At the PBEsol level, randomly placed Ir atoms on Al sites in aluminum (space group Fm-3m, no. 225) (defect-to-lattice-site ratio 12.0:100) shows a shortest distance from Ir to the nearest Ir of 2.85 Å, a shortest distance from Ir to the nearest Al of 2.51 Å and a shortest distance from Al to the nearest Al of 2.57 Å.